Calculated properties

1. Ca4GeBr4 (P-43m): DFT (r2SCAN) computed minimum direct energy gap 0.751 eV
2. iron platinum arsenide (FePtAs) (P-62m), (0001) biaxial strain, ε_∥ = -3.6%, ε_⊥ = 0: PET-OMat-S (machine-learned potential) strain-induced change in total energy 39.80 meV atom⁻¹, mean biaxial stress (tension positive) -11.67 GPa
3. NiTlPO4 (C2/c): DFT (r2SCAN) magnetization M 0.00 Bohr magnetons per atom
4. Fe-Pt-Ni compound Fe2Pt3Ni3 (P4mm): PET-OMat-S (machine-learned potential) Voigt–Reuss–Hill shear modulus 90.18 GPa, polycrystalline Young's modulus (Hill) 222.1 GPa, C11 230.8 GPa, C12 101.2 GPa, C13 97.42 GPa, C33 192.1 GPa
5. Cd3SeTe2 (P3m1), +2% uniaxial deformation along [0001]: DFT (r2SCAN) computed E_gap 0.63 eV
6. ordered WSe1.5Te0.5, isolated sheet, ΔL/L_0 = +3% along the in-plane direction orthogonal to a shortest lattice vector, other dimensions clamped: DFT (PBEsol) mean NN distance 2.559 angstrom, thickness t measured between outermost atomic centres 3.515 angstrom, shortest bond length from W to its first coordination sphere 2.529 angstrom, longest W–X distance (X = first-shell neighbor) 2.721 angstrom
7. Fe-Co-Pt compound Fe3Co2Pt (P4/mmm): PET-OMat-S (machine-learned potential) E_f -0.09 eV atom⁻¹
8. In3Ga3S2Se4, sheet: DFT (PBEsol) (remark: doubtful) electron affinity χ 4.24 eV
9. titanium iridium oxide (TiIrO3) (R3c), under 5 GPa: DFT (PBEsol) density of states N(E) averaged over approximately E_F ± 0.2 eV 0.714 states/eV per atom, spin polarization near the Fermi level 40.33 %, maximum site-projected spin moment 0.285 Bohr magnetons
10. CdZnTe2 (P-4m2): PET-MAD-S 1.6 (machine-learned potential) C44 24.95 GPa, ν_VRH 0.308, polycrystalline longitudinal sound velocity 3.445 km s⁻¹, transverse acoustic velocity v_T in polycrystalline form 1.816 km s⁻¹, θ_D from elastic constants 191.0 K
11. niobium vanadium oxide (NbVO5) (Cc), +1.5% uniaxial deformation along [001]: DFT (PBE) volume 11.8 A^3/atom
12. Dy-Pt-Bi compound DyPtBi (F-43m): DFT (PBEsol) volume 24.7 A^3/atom